Calculated properties

crystal	symmetry	functional	result
Cu₃Nb₂O₈	P-1, #2	r²SCAN	mass density 5.59 g/cm³; energy relative to competing phases 28 meV per atom; cohesion energy 5.52 eV atom⁻¹
NiSi2	Fm-3m	DFT-LDA	net magnetization 0.00 μB per atom